First-principles data

HSE predicts that the (100) surface of La6ZnIn [I4/mmm] (10.6 Å film) has a calculated E_gap of 0.00 eV.

OFR2 gives a neutral Au vacancy in Ni2AuInSb [P3m1] (45-atom cell, from the pure elements) (remark: doubtful: it includes the strain energy of another functional's geometry) a defect formation enthalpy ΔHf of 0.79 eV.

GGA-PBEsol predicts that a (010) thin film of Al5 Fe6 Mn1 (~12 Å thick ({110} of the parent cubic lattice), outermost Al replaced by Ga) has an average DOS within approximately ±0.2 eV of the Fermi level of 1.088 states/eV per atom, a spin polarisation in the vicinity of the Fermi level of -17.13 % and a largest on-site spin moment of 1.982 Bohr magnetons.

r²SCAN predicts that Pd5 Pt1 Si1 Y2 [Cm] has a mean atomic volume of 17.5 Å^3/atom.

HISS+SOC predicts that Ge1 Ir2 La1 P1 (100) [P4/nmm] (6.2 Å slab) has a calculated E_gap of 0.00 eV.

MACE-MPA-0 (machine-learned potential) gives a neutral N interstitial in Hf3Zr2CN4 [C2/m] (30-atom cell, from the pure elements) (remark: doubtful) a defect formation enthalpy ΔHf of 1.84 eV.

PET-MAD-S 1.6 (machine-learned potential) gives the (11-20) surface of Pb4SnSe4Te [R-3m] (4.3 Å film) a surface energy σ of 0.20 J m-2.

r²SCAN gives Lu1 Rh1 Sn1 (10-10) [P-62m] (6.5 Å slab) a surface energy σ of 1.52 J m-2.